Simulation summary

crystal, system, functional, remark, result, experiment
Pna21 ZnGeN2(010) on Fm-3m HfO2(110), -, r2SCAN+rVV10, -, work of separation (WoS) 1.78 J/m²; shortest nearest-neighbor distance across the interface 1.73 Å; interface dipole 1.92 eV, -
amorphous SiO2/3C-SiC heterojunction, -, r2SCAN with hybrid band edges, a learned potential made the glass; this method failed its lab check, conduction-band offset ΔE_c (SiO2 relative to 3C-SiC) 3.473 eV; valence-band offset ΔE_v (barrier for holes) 4.136 eV, "the interface of SiO2 with SiC (3C): conduction band offset 3.7 eV (SiO2's edge is the higher), valence band offset 2.9 eV (SiC's edge is the higher)"
tetragonal Nb5Se4(100)/SiC(110) (F-43m) junction, -, r2SCAN+rVV10, this method failed a lab check: work of separation, work of separation (WoS) 1.19 J/m², -
NbRh3/InAlP2(001) interface, -, r2SCAN meta-GGA, -, specific interface energy γ_i -0.32 J/m², -
trigonal PtSe2(0001) deposited on hexagonal Si3N4(0001), -, r2SCAN+rVV10 with HSE06 band edges, this method failed a lab check: a barrier's change between two metals on one substrate, Φ_Bn 5.05 eV; Φ_Bp 0.74 eV, -
Pnma PtSi(011) on P21/c XeF4(100), -, r2SCAN+rVV10, -, shortest nearest-neighbor distance across the interface 1.58 Å; interface dipole -1.26 eV, -
"In0.375Al0.625P0.1875Sb0.8125/Ga0.4375Al0.5625Sb, (001) orientation, at the in-plane lattice constant of GaSb", -, HSE06 with spin–orbit coupling, -, conduction band lineup (Ga0.4375Al0.5625Sb measured from In0.375Al0.625P0.1875Sb0.8125) 0.010 eV; valence band lineup (In0.375Al0.625P0.1875Sb0.8125 measured from Ga0.4375Al0.5625Sb) -0.105 eV; calculated E_g(In0.375Al0.625P0.1875Sb0.8125) 1.327 eV; calculated E_g(Ga0.4375Al0.5625Sb) 1.232 eV, -
tetragonal Ta5Si3(101)/monoclinic Ta2O5(100) junction, -, r2SCAN+rVV10, -, shortest nearest-neighbor distance across the interface 2.06 Å; interface dipole -1.04 eV, -
Pm-3m TiRu(100) on F-43m InSb(100), -, r2SCAN+rVV10, -, shortest nearest-neighbor distance across the interface 2.64 Å; interface dipole -0.32 eV, -
crystalline Zn on an amorphous Al2O3 substrate, -, r2SCAN meta-GGA, a learned potential made the glass; this method failed its lab check, WF_eff 4.292 eV, -
Cmcm ScGe(010) on Fd-3m Ge(110), -, r2SCAN+rVV10 with HSE06 band edges, this method failed a lab check: a barrier's change between two metals on one substrate, Φ_Bn 0.83 eV; Φ_Bp -0.16 eV, -
interface between Rh(001) and corundum-type Al2O3(11−20), -, r2SCAN+rVV10, -, film–substrate separation 1.71 Å, -
VPt2 on GaSb(110), -, r2SCAN meta-GGA, -, specific interface energy γ_i 0.50 J/m², -
cubic LaSn3(110)/orthorhombic Zn2SnO4(010) [spinel (110)] junction, -, r2SCAN+rVV10, this method failed a lab check: work of separation, work of separation (WoS) 2.63 J/m², -
I4/mmm ZrAl3(001) on Fm-3m ZrN(100), -, r2SCAN+rVV10, -, work of separation (WoS) 1.90 J/m²; shortest nearest-neighbor distance across the interface 2.13 Å; contact potential difference (CPD) 2.10 eV, -
P212121 BeO2H2(101) on R-3c FeBO3(0001), -, r2SCAN+rVV10, -, work of separation (WoS) 1.10 J/m²; shortest nearest-neighbor distance across the interface 1.75 Å; interface dipole -0.20 eV, -
I4/mcm CuAl2(101) on Fm-3m NiO(100), -, r2SCAN+rVV10, -, shortest nearest-neighbor distance across the interface 1.84 Å; interface dipole 0.94 eV, -
La impurity on the Ti site at the interface between C54-phase TiSi2(111) and Si(001), 0.56 × 10¹⁴ atoms per square centimeter, r2SCAN meta-GGA, an idealized interface; this method failed its lab check, segregation energy from bulk C54-TiSi2 -4.09 eV; n-SBH shift relative to the undoped interface -0.04 eV, -
interface between In(101) and ZnWO4(010), -, r2SCAN+rVV10 with HSE06 band edges, -, Φ_Bn 0.44 eV, -
crystalline Ti3HfC4 on amorphous HfO2 with 2 O/nm² between them, -, r2SCAN with HSE06 band edges, a learned potential made the glass; doubtful, Φ_Bp 4.462 eV, -
interface between La(111) and C-terminated Ti3AlC(001), -, r2SCAN+rVV10, -, interfacial cleavage energy 2.39 J/m²; adhesion work (no more than twice the surface energy of the metal) 1.70 J/m²; contact angle 0 deg; film–substrate separation 2.31 Å, -
rhombohedral Ba3As2O8(0001) deposited on hexagonal ZnO(11-20), -, r2SCAN+rVV10 with HSE06 band edges, -, valence band lineup (Ba3As2O8 measured from ZnO) -0.52 eV; conduction band lineup (Ba3As2O8 measured from ZnO) 3.23 eV, -
BaO_x-layered amorphous SiO2/largely crystalline HfO2 stack at a cation areal density of 10.9×10¹⁴ cm⁻², -, r2SCAN with HSE06's opening, a learned potential made the glass; this method failed its lab check, calculated electronic band gap of the slab model 4.036 eV, -
amorphous SiTiO4/GaN heterojunction, -, r2SCAN with hybrid band edges, a learned potential made the glass; this method failed a lab check: barrier for electrons, conduction-band offset ΔE_c (SiTiO4 relative to GaN) 1.576 eV, -